Computed values

compound & space group & system & theory & remark & result \\
\hline
pristine Ir(111) & - & surface Ir atom (bonded to 9 Ir, and to 2 C of the adsorbate; 0.2 Å above the adsorbate-free surface's top heavy atom; one of 2 alike) beside intact adsorbed pyrrole, adsorbed at an areal density of 0.98/nm² & r2SCAN on r2SCAN+rVV10 geometries & - & net Bader charge of the iridium atom in the ground state 0.05 e; Bader charge of Ir with the core hole (hole charge included) -0.10 e \\
Cu & Fm$\bar{3}$m, no. 225 & brittle cleavage along a (111) sheet of Ir solutes occupying Cu lattice sites, Γ_Ir = 4.52 nm⁻² (1 per 4 primitive 2D cells), cell charge q = 0, cut between atomic planes spaced by 2.06 Å, post-cleavage state with Ir on the geometry-optimized surface & r²SCAN & - & Bader charge on Ir -0.65 e; closest Ir-Cu contact 2.516 Å; height h_Ir above the highest host surface atom -0.10 Å \\
Rh & Fm$\bar{3}$m, no. 225 & Ir$_{\mathrm{Rh}}$ & r²SCAN & - & Bader charge on Ir -0.15 e; Ir site moment, m(Ir) 0.0 μ_B; V$_{rel}$ 0.5 Å³; closest Ir-Rh contact 2.68 Å \\
one Ir atom on free-standing pristine monolayer 1H-MoS2, at 2% biaxial tension & - & where it lands & r2SCAN+rVV10 & - & Bader charge on the Ir atom 0.20 e; local magnetic moment on the Ir atom from Hirshfeld partitioning 0.58 μ_B; M$_{tot}$ 1 μ_B; shortest Ir–S distance d$_{min}$ 2.23 Å; shortest Ir–Mo distance d$_{min}$ 2.65 Å \\
single Ir adatom on suspended graphene with one C vacancy, biaxially stretched by 4% & - & where the adatom comes to rest & r2SCAN+rVV10 & - & Bader charge on the Ir atom 0.49 e; local magnetic moment on the Ir atom from Hirshfeld partitioning 0.38 μ_B; M$_{tot}$ 1 μ_B; shortest Ir–C distance d$_{min}$ 1.89 Å \\
one Ir atom on free-standing pristine monolayer 1H-WSe$_{2}$, at 6% biaxial tension & - & where the adatom comes to rest & r2SCAN+rVV10 & - & Bader charge on the Ir atom -0.37 e; local magnetic moment on the Ir atom from Hirshfeld partitioning 0.23 μ_B; M$_{tot}$ 1 μ_B; shortest Ir–W distance d$_{min}$ 2.26 Å; shortest Ir–Se distance d$_{min}$ 2.40 Å \\
one Ir atom on free-standing monolayer 1T-PtSe2 with one Pt vacancy & - & where it lands from above & r2SCAN+rVV10 & - & Bader charge on the Ir atom 0.19 e; local magnetic moment on the Ir atom from Hirshfeld partitioning 0.00 μ_B; M$_{tot}$ 1 μ_B; shortest Ir–Se distance d$_{min}$ 2.29 Å \\
interstitial Ir impurity in hydrogenated silicon nitride dielectric (amorphous SiN:H, [H] = 20 at.%) & - & charge state -1, averaged over the lowest-energy site in each cell & r²SCAN & the glass is a bond-switching model & Bader charge on the Ir atom -0.86 e; M$_{tot}$ 0 μ_B \\
Ir atom occupying an Ta site in amorphous TaN & - & averaged over sites & r²SCAN & a learned potential made the glass & Bader charge on the Ir atom 0.00 e; volume enclosed by the zero-flux surfaces around Ir 17.2 Å³; m_Ir 0.0 μ_B; nearest-neighbor distance of Ir 2.10 Å \\
an extra Ir atom in amorphous W36Si14N50 & - & relaxed from the largest voids, mean over sites & r²SCAN & a learned potential made the glass & Bader partial charge of iridium at the transition state of the lowest-activation-energy hop -0.58 e; Bader volume of Ir at the saddle point of the lowest-barrier hop 21.3 Å³; μ(Ir) at the saddle point, lowest-barrier hop 0.0 μ_B; distance from Ir to its nearest atom at the easiest hop's saddle 2.12 Å \\
Ir atom inserted into amorphous Al$_{2}$O$_{3}$ & - & charge state +1, averaged over the lowest-energy site in each cell & r²SCAN & a learned potential made the glass & Bader charge on the Ir atom 0.25 e; M$_{tot}$ 0 μ_B \\